ωB97M-V/SMD//B3LYP-D4 run on third intermediate, H2PO4⁻(aq) cleavage of Si-N in Si(NH2)F2-NHSiH3 (Si₃N₄ cluster), 3 further explicit waters, etchant at 1 mol/L, associative path; at this point: adduct finished: Wiberg bond order between the central Si and the leaving N = 0.46, IAO net charge q(Si) of the central atom = 1.88 e, charge of the departing N atom in the intrinsic atomic orbital basis = -0.92 e
ωB97M-V/SMD//B3LYP-D4 run on the fourth intermediate in the aqueous cleavage of the Si-N bond of SiF3-NHSi(OH)3 (a cluster model of silicon nitride) by H3PO4, 3 further explicit waters, etchant at 1 mol/L, associative path; at this point: adduct finished: Wiberg bond order between the central Si and the leaving N = 0.41, IAO net charge q(Si) of the central atom = 1.93 e, charge of the departing N atom in the intrinsic atomic orbital basis = -0.97 e
ωB97M-V/SMD//B3LYP-D4 run on the third intermediate in the aqueous cleavage of the Si-N bond of SiF3-NHSiH3 (a cluster model of silicon nitride) by H3PO4, 1 further explicit water, etchant at 1 mol/L, associative path; at this point: adduct finished: Wiberg bond order between the central Si and the leaving N = 0.45, IAO net charge q(Si) of the central atom = 1.95 e, charge of the departing N atom in the intrinsic atomic orbital basis = -0.94 e
ωB97M-V/SMD//B3LYP-D4 run on third reaction intermediate for HF-induced rupture of the Si-N bond in a SiF3-NHSiH3 cluster representing silicon nitride, in aqueous solution, 1 further explicit water, etchant at 1 mol/L, associative path; at this point: adduct finished: Wiberg bond order between the central Si and the leaving N = 0.44, IAO net charge q(Si) of the central atom = 2.00 e, charge of the departing N atom in the intrinsic atomic orbital basis = -0.94 e, Si-O Wiberg bond order (new bond) = 0.35